{"formula": "Y6GaSn2", "sg": "P-62m", "case": "neutral Ga-on-Sn antisite, 27-atom cell, from the pure elements", "xc": "r2SCAN", "formation energy [eV]": 0.77}
{"formula": "YScN2", "sg": "R-3m", "case": "neutral N vacancy, 28-atom cell, from the pure elements", "xc": "r²SCAN+rVV10", "formation energy [eV]": 3.93}
{"formula": "LaScAl2", "sg": "Fm-3m", "case": "neutral Sc-on-Al antisite, 32-atom cell, from the pure elements", "xc": "HSE06", "remark": "doubtful: it includes the strain energy of another functional's geometry", "formation energy [eV]": 0.86}
{"formula": "Nb5C2", "sg": "P-1", "case": "neutral Nb vacancy (site 2 of 3), 28-atom cell, C-rich", "xc": "r2SCAN", "formation energy [eV]": 3.27}
{"formula": "YScTl2Te4", "sg": "P2/m", "case": "neutral Tl-on-Y antisite, 32-atom cell, from the pure elements", "xc": "PBEsol", "formation energy [eV]": 3.86}
{"formula": "Sr2Ca4La", "sg": "P3m1", "case": "neutral Sr-on-La antisite, 28-atom cell, from the pure elements", "xc": "PET-MAD-S 1.6 (machine-learned potential)", "formation energy [eV]": 0.04}
{"formula": "CsCuAs", "sg": "C2/m", "case": "neutral Cu-on-As antisite, 36-atom cell, from the pure elements", "xc": "GAM", "remark": "doubtful: it includes the strain energy of another functional's geometry", "formation energy [eV]": 1.61}
{"formula": "NbTi3O8", "sg": "Cm", "case": "neutral Ti vacancy (site 1 of 3), 36-atom cell, from the pure elements", "xc": "BEEF-vdW", "remark": "doubtful: it includes the strain energy of another functional's geometry", "formation energy [eV]": 5.90}
{"formula": "BaPdSbO6", "sg": "P312", "case": "neutral Pd interstitial, 27-atom cell, from the pure elements", "xc": "r²SCAN+rVV10", "formation energy [eV]": -2.58}
{"formula": "Cu3VS2Te2", "sg": "Cmm2", "case": "neutral Cu vacancy (site 1 of 2), 32-atom cell, from the pure elements", "xc": "SevenNet-0 (machine-learned potential)", "formation energy [eV]": 0.63}
{"formula": "Mg2AgGeTe4", "sg": "I-42m", "case": "neutral Ag vacancy, 32-atom cell, from the pure elements", "xc": "r2SCAN", "formation energy [eV]": -0.04}
{"formula": "K4CdBr6", "sg": "R-3c", "case": "neutral K vacancy (6-fold site), 44-atom cell, from the pure elements", "xc": "LDA", "remark": "doubtful: it includes the strain energy of another functional's geometry", "formation energy [eV]": 4.96}
{"formula": "PdAu3", "sg": "Pmm2", "case": "neutral Au vacancy (site 3 of 3), 32-atom cell, Pd-rich", "xc": "optPBE-vdW", "remark": "doubtful: it includes the strain energy of another functional's geometry", "formation energy [eV]": 0.54}
{"formula": "AgCu2BiF8", "sg": "I-4", "case": "neutral Ag-on-Cu antisite (site 2 of 2), 24-atom cell, from the pure elements", "xc": "r2SCAN", "formation energy [eV]": 1.50}
{"formula": "Zr4N5", "sg": "C2/m", "case": "neutral Zr vacancy (site 1 of 2), 27-atom cell, N-rich", "xc": "SevenNet-l3i5 (machine-learned potential)", "formation energy [eV]": 2.29}
{"formula": "MnPdNi2", "sg": "P4/mmm", "case": "neutral Ni vacancy, 32-atom cell, from the pure elements", "xc": "r2SCAN", "formation energy [eV]": 1.58}
{"formula": "TaFe2Sn", "sg": "Fm-3m", "case": "neutral Fe vacancy, 32-atom cell, from the pure elements", "xc": "r2SCAN", "remark": "not the ground state", "formation energy [eV]": 0.21}
{"formula": "PdV2S2Se4", "sg": "C2/m", "case": "neutral Pd-on-S antisite, 27-atom cell, from the pure elements", "xc": "r²SCAN+rVV10", "formation energy [eV]": 1.75}
{"formula": "ZrMo2Se4Te2", "case": "neutral Te vacancy (next to 1 Mo and 2 Zr) in a sheet, 27-atom cell, from the pure elements", "xc": "r2SCAN", "remark": "doubtful: it includes the strain energy of another functional's geometry", "formation energy [eV]": 1.52}
{"formula": "ilmenite CdSnO3", "sg": "R-3", "case": "neutral Sn-on-Cd antisite, 40-atom cell, from the pure elements", "xc": "PET-MAD-S 1.6 (machine-learned potential)", "formation energy [eV]": 0.78}
{"formula": "ordered Ga0.8Al0.2P0.8As0.2", "sg": "I-4m2", "case": "neutral Al-on-As antisite, 50-atom cell, from the pure elements", "xc": "MACE-MPA-0 (machine-learned potential)", "formation energy [eV]": 1.67}
{"formula": "ordered Hf0.5Zr0.5S1.5Te0.5", "sg": "P2/m", "case": "neutral S-on-Te antisite, 24-atom cell, from the pure elements", "xc": "rVV10", "formation energy [eV]": -1.46}
{"formula": "Y8GaGe3Te4", "sg": "R-3m", "case": "neutral Y vacancy (next to 3 Ge and 3 Te), 32-atom cell, from the pure elements", "xc": "HSE06", "remark": "doubtful: it includes the strain energy of another functional's geometry", "formation energy [eV]": 5.14}
{"formula": "CaSnBr4", "sg": "C2/m", "case": "neutral O interstitial, 36-atom cell, from the pure elements", "xc": "HSE06", "remark": "doubtful: it includes the strain energy of another functional's geometry", "formation energy [eV]": 0.47}
{"formula": "IrCu2Al9", "sg": "P4/mmm", "case": "neutral Cu vacancy, 48-atom cell, from the pure elements", "xc": "r2SCAN", "formation energy [eV]": 0.76}
{"formula": "NbCo2Al3", "sg": "P4/mmm", "case": "neutral Nb-on-Al antisite (8-fold site), 24-atom cell, from the pure elements", "xc": "BLYP", "remark": "doubtful: it includes the strain energy of another functional's geometry", "formation energy [eV]": 1.46}
{"formula": "Y2Cu3Si", "sg": "Fmmm", "case": "neutral Cu vacancy (site 1 of 2), 36-atom cell, from the pure elements", "xc": "r²SCAN+SOC", "remark": "doubtful: it includes the strain energy of another functional's geometry", "formation energy [eV]": 1.02}
{"formula": "SnGe5Se3Te3", "sg": "Cm", "case": "neutral Ge vacancy (site 1 of 5), 36-atom cell, from the pure elements", "xc": "PBEsol", "formation energy [eV]": 0.46}
{"formula": "Nb2W3Mo2", "sg": "R-3m", "case": "neutral Mo-on-Nb antisite, 28-atom cell, from the pure elements", "xc": "PBEsol", "formation energy [eV]": 0.24}
{"formula": "MnCoPdNi", "sg": "P42/mmc", "case": "neutral Mn-on-Co antisite, 32-atom cell, from the pure elements", "xc": "r2SCAN", "remark": "doubtful: it includes the strain energy of another functional's geometry", "formation energy [eV]": -0.20}
{"formula": "RuRh2Al3", "sg": "P4/mmm", "case": "neutral Ru-on-Al antisite (14-fold site), 24-atom cell, from the pure elements", "xc": "PBEsol", "formation energy [eV]": 3.06}
{"formula": "Ba3Fe2BiO9", "sg": "P-3m1", "case": "neutral Fe vacancy, 30-atom cell, from the pure elements", "xc": "r²SCAN+rVV10", "remark": "doubtful: it includes the strain energy of another functional's geometry", "formation energy [eV]": 6.17}